Calculated properties

Crystal  Symmetry  Functional  Result
NpBr2Cl3  No. 44  HSE  theoretical bandgap energy 2.0 eV
Y7Rh2Se2  No. 44  r²SCAN  Vzz at the Rh nucleus 10.9 ×10²¹ V/m²; asymmetry parameter η of the Rh EFG tensor 0.86